At the PBEsol level, the (11-20) surface of GaAlP2 [P3m1] (9.6 Å film) shows an electron affinity of 4.06 eV.
According to PBEsol, the (100) surface of ZrO2 [No. 29] (13.1 Å thick layer) (remark: doubtful: the cells may differ in a second way, such as a distortion that only some of them made, so their differences needn't come from the stated change) has an electron affinity of 3.70 eV. When ZrO2 (phase not stated) is measured, the electron affinity is 2.4 eV.